Formula	Symmetry	Case	Functional	E_surf [J m⁻²]
tungsten hemicarbide	Pbcn	(001)-oriented surface, 7.8 Å film	SevenNet-0 (machine-learned potential)	4.0